Relaxed structures from a DFT study of a regular Ge-Ge bond near the interface of nitrided GeO2 on Ge(001)

They can include metastable forms and reference structures, such as a clean host or a free molecule. Learned potentials proposed many of the starting structures, and made any amorphous part.

A reaction's end (Ge125H7N9O56), relaxed in r2SCAN:
197
Lattice="11.3532 0 0 0 11.3532 0 0.4159 -0.037 28.0251" pbc="T T T"
O 5.482 0.033 0.162
O 5.657 5.471 0.231
O 0.078 6.234 0.208
Ge 0.972 0.92 0.677
Ge 6.913 6.593 0.841
Ge 4.458 10.061 0.81
Ge 4.463 4.388 1.01
Ge 9.438 3.675 1.107
Ge 1.47 7.044 1.051
Ge 10.597 10.416 1.064
Ge 7.676 1.934 1.234
Ge 5.834 8.476 2.101
Ge 0.096 2.733 2.162
Ge 2.835 11.333 2.175
Ge 8.763 0.044 2.349
Ge 8.537 5.57 2.345
Ge 5.766 2.828 2.409
Ge 2.921 5.638 2.395
Ge 0.159 8.599 2.366
Ge 10.037 7.067 3.637
Ge 7.271 9.87 3.587
Ge 4.317 1.311 3.657
Ge 1.498 4.133 3.665
Ge 4.391 7.145 3.675
Ge 10.109 1.447 3.812
Ge 1.609 9.936 3.791
Ge 7.145 4.259 3.863
Ge 5.817 11.276 5.037
Ge 2.937 2.756 5.105
Ge 0.104 5.616 5.058
Ge 8.643 8.483 5.086
Ge 0.162 -0.003 5.176
Ge 8.637 2.837 5.19
Ge 5.755 5.733 5.177
Ge 3.003 8.503 5.162
Ge 7.213 1.352 6.509
Ge 4.34 4.232 6.514
Ge 1.551 7.028 6.495
Ge 10.069 9.905 6.524
Ge 1.551 1.398 6.599
Ge 10.062 4.263 6.565
Ge 7.221 7.121 6.561
Ge 4.429 9.915 6.551
Ge 5.793 2.805 7.897
Ge 8.65 5.694 7.949
Ge 0.145 8.468 7.909
Ge 8.648 11.324 7.947
Ge 0.124 2.835 7.984
Ge 2.95 5.638 7.964
Ge 5.816 8.512 7.999
Ge 2.994 11.323 7.956
Ge 4.395 1.402 9.35
Ge 7.21 4.251 9.306
Ge 1.58 9.868 9.345
Ge 10.051 1.407 9.395
Ge 1.547 4.235 9.403
Ge 4.381 7.065 9.395
Ge 10.083 7.095 9.361
Ge 7.249 9.929 9.388
Ge 11.51 11.287 10.742
Ge 5.818 0.005 10.761
Ge 2.985 2.798 10.78
Ge 8.606 2.883 10.764
Ge 5.825 5.636 10.781
Ge 11.498 5.691 10.782
Ge 2.976 8.486 10.837
Ge 8.67 8.502 10.778
Ge 1.588 1.327 12.163
Ge 7.164 1.478 12.169
Ge 4.406 4.206 12.197
Ge 10.032 4.326 12.175
Ge 7.26 7.076 12.189
Ge 4.454 9.93 12.21
Ge 10.104 9.89 12.192
Ge 1.546 7.056 12.265
Ge 8.649 0.06 13.44
Ge 11.447 2.791 13.416
Ge 3.015 5.598 13.617
Ge 5.881 8.494 13.62
Ge 5.745 2.807 13.712
Ge 8.672 5.761 13.696
Ge 11.452 8.454 13.699
Ge 3.054 11.328 13.651
Ge 10.023 1.457 14.861
Ge 1.493 4.098 14.858
Ge 7.335 10.035 14.917
Ge 7.259 4.244 15.004
Ge 4.449 7.055 15.01
Ge 1.62 9.882 15
Ge 4.359 1.37 15.251
Ge 9.97 7.206 15.311
Ge 11.539 0.09 16.151
Ge 8.709 2.866 16.344
Ge 0.314 5.685 16.257
Ge 6.019 5.804 16.41
Ge 2.737 8.129 16.359
Ge 2.5 2.551 16.498
Ge 9.031 9.273 16.522
Ge 5.954 11.278 16.501
O 1.673 6.75 16.576
O 7.248 7.009 16.938
N 1.19 1.342 17.18
H 9.64 3.704 17.213
N 10.434 10.328 17.194
O 4.935 10.148 17.432
Ge 7.225 1.598 17.78
O 11.511 4.758 17.8
O 5.694 2.488 18.048
N 2.942 3.623 17.992
O 5.362 5.278 17.968
O 3.149 8.229 18.071
N 8.056 9.404 18.127
Ge 7.314 7.786 18.528
Ge 4.677 3.794 18.584
Ge 4.531 9.026 18.718
Ge 1.537 0.664 18.825
Ge 11.089 9.64 18.788
O 1.368 10.267 18.81
Ge 1.547 4.457 18.851
O 11.208 7.898 18.874
O 3.215 0.964 19.201
O 5.719 7.852 19.194
N 8.199 1.159 19.329
Ge 8.421 10.645 19.495
O 1.9 6.007 19.569
O 8.366 6.899 19.565
O 8.55 4.066 19.837
O 0.412 0.991 20.117
O 10.023 10.206 20.072
Ge 0.513 6.896 20.16
O 1.023 3.613 20.284
O 4.806 3.833 20.332
O 4.153 9.742 20.253
Ge 3.914 0.061 20.532
Ge 8.456 2.479 20.638
Ge 8.886 5.622 20.6
O 7.181 10.161 20.612
O 5.396 0.921 20.81
O 10.602 5.868 20.831
Ge 11.638 2.346 21.196
Ge 5.389 2.573 21.402
O 1.201 7.869 21.425
O 9.933 2.419 21.608
O 7.098 2.722 21.774
O 2.843 0.162 21.89
O 8.062 5.716 22.154
Ge 7.272 10.036 22.347
O 8.211 8.558 22.522
O 1.212 2.254 22.702
O 4.197 2.629 22.706
Ge 2.809 1.557 22.945
O 8.306 -0.019 22.976
O 5.734 7.291 22.986
H 5.894 10.055 22.96
Ge 7.479 7.087 23.073
Ge 1.539 7.428 23.073
O 1.613 5.649 23.275
O 3.102 8.068 23.539
O 11.574 8.319 23.843
Ge 4.507 7.265 24.227
O 3.13 0.836 24.494
O 4.179 5.568 24.55
Ge 8.58 0.112 24.701
Ge 2.504 5.092 24.721
O 7.799 7.025 24.769
H 7.116 4.275 24.965
O 9.248 1.704 25.074
Ge 11.155 9.406 25.137
O 9.518 10.046 25.187
O 0.64 10.964 25.172
O 2.582 3.416 25.256
O 6.984 11.276 25.452
N 7.933 4.34 25.554
O 10.316 5.969 25.646
O 4.972 8.017 25.745
Ge 2.279 11.299 25.727
Ge 8.576 5.984 25.913
O 1.791 6.191 25.869
O 2.81 9.676 25.974
O 5.125 1.977 26.102
Ge 8.676 2.898 26.292
H 11.264 0.788 26.394
Ge 3.507 2.54 26.547
Ge 11.616 6.664 26.558
O 11.434 8.421 26.567
Ge 6.352 0.904 26.771
H 11.251 2.348 26.933
Ge 3.948 8.777 26.972
N 2.503 1.098 27.124
N 11.184 1.377 27.226
O 9.886 3.748 27.301
N 7.735 1.855 27.433
O 8.327 6.835 27.425
H 10.245 1.236 27.585
O 3.725 3.725 27.817
O 3.032 7.56 27.849
H 10.359 10.039 27.757

A reaction's end (Ge125H7N9O56), relaxed in r2SCAN:
197
Lattice="11.3532 0 0 0 11.3532 0 0.4159 -0.037 28.0251" pbc="T T T"
O 5.648 5.504 0.175
O 0.089 6.224 0.187
Ge 4.474 10.11 0.692
Ge 1.262 1.015 0.793
Ge 6.922 6.614 0.79
Ge 10.76 10.693 0.76
Ge 4.381 4.503 0.949
Ge 6.975 1.552 1.002
Ge 9.794 3.769 0.998
Ge 1.423 7.149 1.053
H 9.346 1.39 1.287
H 7.168 0.082 1.381
N 8.725 2.184 1.505
Ge 5.917 8.55 2.029
Ge 0.337 2.799 2.237
Ge 2.96 11.295 2.233
Ge 8.582 5.552 2.25
Ge 0.071 8.805 2.278
Ge 5.612 2.933 2.389
Ge 2.921 5.748 2.392
H 8.693 2.18 2.525
Ge 9.565 10.698 2.911
Ge 10.103 7.074 3.564
Ge 4.497 7.178 3.624
Ge 7.343 9.896 3.574
Ge 4.325 1.363 3.715
Ge 1.638 4.205 3.751
Ge 7.238 4.194 3.775
Ge 1.663 9.909 3.78
Ge 10.384 1.437 3.918
Ge 5.862 11.29 5.012
Ge 0.145 5.633 5.051
Ge 5.865 5.714 5.105
Ge 8.68 8.45 5.065
Ge 3.089 8.486 5.137
Ge 2.996 2.787 5.193
Ge 8.739 2.796 5.171
Ge 0.368 11.338 5.296
Ge 7.286 1.334 6.493
Ge 4.453 4.252 6.515
Ge 1.614 7.031 6.482
Ge 4.494 9.916 6.543
Ge 10.145 9.88 6.498
Ge 10.133 4.252 6.561
Ge 7.306 7.076 6.556
Ge 1.686 1.404 6.718
Ge 5.89 2.804 7.895
Ge 3.025 5.646 7.949
Ge 0.219 8.469 7.908
Ge 8.726 11.304 7.929
Ge 0.182 2.828 8.009
Ge 8.721 5.666 7.96
Ge 5.885 8.488 7.971
Ge 3.116 11.307 8.021
Ge 7.285 4.238 9.322
Ge 4.505 1.405 9.376
Ge 10.105 1.392 9.399
Ge 1.623 4.236 9.396
Ge 4.443 7.069 9.39
Ge 10.158 7.085 9.354
Ge 1.646 9.863 9.357
Ge 7.318 9.91 9.366
Ge 0.214 11.278 10.746
Ge 5.91 -0.012 10.77
Ge 3.055 2.793 10.777
Ge 8.67 2.869 10.776
Ge 5.884 5.63 10.775
Ge 0.216 5.686 10.779
Ge 3.039 8.48 10.842
Ge 8.735 8.491 10.768
Ge 1.647 1.323 12.157
Ge 7.232 1.468 12.181
Ge 4.466 4.205 12.197
Ge 10.098 4.32 12.17
Ge 7.319 7.069 12.179
Ge 4.516 9.927 12.21
Ge 10.159 9.883 12.191
Ge 1.607 7.05 12.265
Ge 8.707 0.05 13.448
Ge 11.503 2.783 13.414
Ge 3.067 5.588 13.616
Ge 5.934 8.479 13.614
Ge 3.111 11.328 13.646
Ge 5.799 2.799 13.71
Ge 8.728 5.755 13.687
Ge 11.505 8.447 13.691
Ge 10.074 1.456 14.863
Ge 1.54 4.094 14.858
Ge 7.374 10.026 14.909
Ge 7.312 4.241 14.997
Ge 4.495 7.047 15.007
Ge 1.667 9.882 14.988
Ge 4.402 1.374 15.25
Ge 10.018 7.205 15.299
Ge 11.587 0.088 16.144
Ge 0.358 5.688 16.244
Ge 8.752 2.863 16.347
Ge 2.778 8.128 16.344
Ge 6.058 5.79 16.406
Ge 2.541 2.555 16.506
Ge 9.075 9.269 16.5
Ge 5.992 11.274 16.491
O 1.728 6.739 16.563
O 7.277 7.01 16.912
N 1.238 1.335 17.177
H 9.68 3.699 17.22
N 10.473 10.328 17.179
O 4.953 10.186 17.451
Ge 7.25 1.595 17.769
O 11.549 4.772 17.79
N 2.978 3.643 17.994
O 5.429 5.256 17.976
O 5.71 2.462 18.058
O 3.175 8.238 18.057
N 8.085 9.404 18.092
Ge 7.336 7.793 18.498
Ge 4.713 3.786 18.592
Ge 4.553 9.036 18.712
Ge 1.546 0.663 18.831
Ge 1.578 4.478 18.85
O 11.206 7.884 18.828
Ge 11.113 9.631 18.775
O 1.389 10.263 18.818
O 5.739 7.851 19.161
O 3.208 0.979 19.256
N 8.204 1.145 19.325
O 8.385 6.898 19.531
Ge 8.442 10.634 19.469
O 1.89 6.023 19.605
O 8.506 4.053 19.817
O 0.379 0.993 20.083
Ge 0.47 6.894 20.148
O 10.037 10.187 20.057
O 1.037 3.6 20.253
O 4.821 3.812 20.342
O 4.154 9.722 20.256
Ge 3.909 0.035 20.559
Ge 8.437 2.469 20.632
Ge 8.851 5.609 20.575
O 7.192 10.101 20.554
O 5.399 0.885 20.835
O 10.572 5.843 20.808
Ge 11.618 2.353 21.159
Ge 5.381 2.543 21.416
O 1.071 7.944 21.398
O 9.921 2.444 21.588
O 7.092 2.693 21.783
O 2.846 0.115 21.927
O 7.986 5.708 22.106
Ge 7.277 10.015 22.29
O 8.191 8.528 22.531
O 1.185 2.253 22.659
O 4.173 2.592 22.707
Ge 2.764 1.544 22.935
H 5.902 10.077 22.9
O 8.351 11.31 22.869
Ge 7.418 7.066 23.05
O 5.686 7.368 22.958
Ge 1.447 7.531 23.044
O 1.542 5.752 23.213
O 3.019 8.183 23.474
O 11.489 8.357 23.879
Ge 4.426 7.383 24.165
O 2.952 0.881 24.53
O 4.103 5.694 24.523
Ge 8.543 0.091 24.605
Ge 2.423 5.224 24.663
O 7.722 6.91 24.745
O 9.297 1.603 25.069
O 9.338 9.966 25.146
O 6.847 0 25.173
O 2.464 3.554 25.175
Ge 11.016 9.437 25.166
O 0.428 11.023 25.167
H 7.029 4.157 25.491
N 8.025 4.247 25.658
O 10.315 5.863 25.7
O 4.842 8.219 25.654
Ge 2.021 0.064 25.761
O 4.975 2.156 25.842
O 1.737 6.378 25.781
Ge 8.573 5.938 25.895
O 2.559 9.805 26.143
Ge 8.794 2.758 26.319
Ge 6.155 1.005 26.425
Ge 3.382 2.67 26.432
Ge 11.569 6.707 26.557
O 11.235 8.438 26.604
Ge 3.807 8.85 26.941
N 2.291 1.317 27.065
N 7.532 1.836 27.246
O 10.181 3.273 27.286
O 8.322 6.859 27.372
H 10.396 10.645 27.463
O 3.7 3.796 27.74
O 3.038 7.545 27.827
O 5.519 0.202 27.864
